Simulation summary

A neutral H vacancy in HC2N3 (space group Cmc2_1, No. 36) (48-atom cell, μi = μi(pure element)) was studied in mBEEF (remark: doubtful: it includes the strain energy of another functional's geometry), where its defect formation enthalpy ΔHf equals 2.1 eV. Within GGA-PBEsol, a neutral Au vacancy in Pd5AuIn4 (space group P4/mmm, No. 123) (40-atom cell, μi = μi(pure element)) is found to have a defect formation enthalpy ΔHf of 1.1 eV.